Task: estimate the GGA-PBE result for orthorhombic IrPSe in Pca2₁.
Answer: magnetization M 0.00 μ_B/atom

Task: estimate the r²SCAN+U result for orthorhombic Rb₂FeTiO₄ in C222₁.
Answer: cell volume per atom 17.8 Å³/atom

Q: What does HSE06 hybrid DFT give for rhombohedral Li₇N₂F in R3̄m?
A: The ΔHf is -0.85 eV per atom.

Task: estimate the GGA-PBE result for orthorhombic TaMo₂B₃ in Cmcm.
Answer: magnetization M 0.00 μ_B/atom

Task: estimate the r²SCANh result for orthorhombic BeAl₂S₄ in Pnma.
Answer: cell volume per atom 16.5 Å³/atom

Task: estimate the GGA-PBE result for BaLuCuS3 in Cmcm.
Answer: magnetization M 0.00 μ_B/atom

Q: What does r²SCAN+rVV10 give for monoclinic KHoBeF₆ in P2₁/m?
A: The cell volume per atom is 12.6 Å³/atom.

Task: estimate the r2SCAN meta-GGA result for hexagonal HgSiO₂ in P6/mmm.
Answer: ΔHf -2.21 eV per atom